DFT results

formula & symmetry & functional & result \\
\hline
LaOsSi$_3$ & I4mm, #107 & r2SCAN & C11 213 GPa; C12 64.7 GPa; C13 82.1 GPa; C33 224 GPa; C44 68.9 GPa; C66 69.5 GPa \\
Ag$_8$In$_3$ & C2/m, #12 & r2SCAN & C44 38.8 GPa; C55 20.0 GPa; C66 39.8 GPa; C15 -16.6 GPa; C25 1.6 GPa; C35 14.8 GPa \\
K$_2$Al$_2$O$_3$F$_2$ & C2/m, #12 & r2SCAN & C11 129 GPa; C12 12.5 GPa; C13 21.0 GPa; C22 92.0 GPa; C23 32.6 GPa; C33 66.8 GPa \\
KScH$_2$As$_2$O$_8$ & C2/c, #15 & r2SCAN & C11 48.1 GPa; C12 46.3 GPa; C13 21.8 GPa; C22 128 GPa; C23 35.2 GPa; C33 116 GPa \\
In$_2$Ta$_3$Cl$_9$ & C2/m, #12 & r²SCAN+rVV10 & C46 -0.8 GPa \\
Na$_2$Cu$_2$TeO$_6$ & C2/m, #12 & r2SCAN & C11 115 GPa; C12 68.1 GPa; C13 25.7 GPa; C22 287 GPa; C23 34.9 GPa; C33 115 GPa \\
Al$_2$O$_3$ (aluminium oxide) & C2/m, #12 & r2SCAN & C11 413 GPa; C12 133 GPa; C13 103 GPa; C22 438 GPa; C23 101 GPa; C33 415 GPa \\
NbAl$_2$ & Cmmm, #65 & r2SCAN & C11 237 GPa; C12 68.9 GPa; C13 99.2 GPa; C22 229 GPa; C23 93.0 GPa; C33 238 GPa \\
Ca$_2$Zn$_2$Ga & C2/m, #12 & r2SCAN & C11 74.8 GPa; C12 31.3 GPa; C13 28.5 GPa; C22 83.4 GPa; C23 25.2 GPa; C33 78.8 GPa \\
Ca4Mg3Zn2 & C2/m & r2SCAN & C46 -4.4 GPa \\
CaCuIn$_2$ & Cmcm, #63 & r2SCAN & C44 39.1 GPa; C55 54.4 GPa; C66 27.6 GPa \\
Rb$_2$U(PO$_4$)$_2$ & P$\bar{3}$, #147 & r²SCAN+U & C15 0.1 GPa \\
Cu$_{13}$CrSi$_3$S$_{16}$ & P$\bar{4}$3n, #218 & r2SCAN & C11 123 GPa; C12 73.8 GPa; C44 48.7 GPa \\
BaSrGaGeN & P21/m & r²SCAN+rVV10 & C44 31.9 GPa; C55 31.4 GPa; C66 28.8 GPa; C15 2.5 GPa; C25 -1.1 GPa; C35 12.1 GPa \\
Zr$_3$ZnIn & P2$_1$/m, #11 & r2SCAN & C11 152 GPa; C12 101 GPa; C13 49.1 GPa; C22 151 GPa; C23 63.6 GPa; C33 214 GPa \\
Sr$_4$MgNb$_3$O$_{12}$ & Im$\bar{3}$m, #229 & r2SCAN & C11 310 GPa; C12 90.2 GPa; C44 83.2 GPa \\
Fe2PtAu & Pmmm & r2SCAN & C44 80.8 GPa; C55 37.2 GPa; C66 94.3 GPa \\
C$_{12}$H$_{14}$I$_6$N$_2$ & P$\bar{1}$, #2 & r²SCAN+rVV10 & C44 11.1 GPa; C55 3.4 GPa; C66 4.9 GPa; C14 4.5 GPa; C15 2.6 GPa; C16 2.9 GPa \\
FeAgAl$_2$ & P4/mmm, #123 & r2SCAN & C11 203 GPa; C12 74.2 GPa; C13 101 GPa; C33 134 GPa; C44 85.1 GPa; C66 104 GPa \\
Fe(TeO3)F & P21/c & r²SCAN+U & C11 87.7 GPa; C12 35.0 GPa; C13 50.7 GPa; C22 95.5 GPa; C23 56.8 GPa; C33 206 GPa \\
BaAg6Al4 & P-6m2 & r2SCAN & C11 114 GPa; C12 69.2 GPa; C13 48.7 GPa; C33 120 GPa; C44 28.8 GPa \\
ErAl & Pbcm, #57 & r2SCAN & C11 147 GPa; C12 40.3 GPa; C13 26.7 GPa; C22 148 GPa; C23 37.1 GPa; C33 139 GPa \\
Ta$_6$Nb$_5$Rh & Immm, #71 & r2SCAN & C44 52.9 GPa; C55 65.9 GPa; C66 51.5 GPa \\
Cs$_2$SnO$_{12}$H$_6$ (caesium hexahydroperoxostannate) & P$\bar{3}$, #147 & r²SCAN+rVV10 & C15 2.3 GPa \\
Y2Ni3AuGa4 & P-4m2 & r2SCAN & C11 158 GPa; C12 86.1 GPa; C13 106 GPa; C33 162 GPa; C44 51.8 GPa; C66 29.5 GPa \\
SrScPt2Ga4 & Amm2 & r2SCAN & C11 113 GPa; C12 100 GPa; C13 50.7 GPa; C22 178 GPa; C23 74.4 GPa; C33 125 GPa \\
Sc$_2$TiNiIr$_2$Al$_3$ & Amm2, #38 & r2SCAN & C44 66.0 GPa; C55 87.8 GPa; C66 96.9 GPa \\
Ca$_2$Pt$_2$Al & Immm, #71 & r2SCAN & C11 162 GPa; C12 69.1 GPa; C13 61.6 GPa; C22 186 GPa; C23 39.7 GPa; C33 109 GPa \\
Ir$_2$ZnAl$_8$ & C2/m, #12 & r2SCAN & C11 249 GPa; C12 92.8 GPa; C13 86.2 GPa; C22 182 GPa; C23 90.1 GPa; C33 258 GPa \\
Y$_2$PdGa & P2$_1$/m, #11 & r2SCAN & C44 43.8 GPa; C55 23.0 GPa; C66 44.5 GPa; C15 -4.5 GPa; C25 2.8 GPa; C35 5.8 GPa \\
ZrIr$_3$B$_4$ & P6$_3$/m, #176 & r2SCAN & C11 427 GPa; C12 146 GPa; C13 233 GPa; C33 419 GPa; C44 112 GPa \\
Sc3Cu2Ga3 & Cmcm & r2SCAN & C11 183 GPa; C12 59.7 GPa; C13 65.0 GPa; C22 168 GPa; C23 61.7 GPa; C33 164 GPa \\